Simulation summary

Na₄LiIBr₄ in Cmc2₁, orthorhombic / DFT (PBE) / B0 17 GPa